According to one-shot HSE06 on r2SCAN+rVV10 orbitals and geometries, a freestanding Hf$_{0.5}$Zr$_{0.5}$O$_{2}$ membrane with (010) faces and 6 cation layers, derived from the polar oIII polymorph (Pca2_1) (polar axis: c, ordering: alternate Hf and Zr planes, adsorbate loading per face: 4 H$_{2}$O per 27 Å²) (remark: the same calculation in r2SCAN+rVV10 missed its lab check; the bare film is only metastable) has an average adsorption energy E$_{ads}$ per H$_{2}$O molecule, referenced to the clean slab (negative if favourable) of -1.032 eV.